Calculated properties

Formula	Space group	Case	Functional	Surface energy [J/m2]
CsCl-type LaAg	Pm-3m	(221) surface	r2SCAN	0.91
NaLaMgWO6	C2/m	(001) surface	r2SCAN	0.82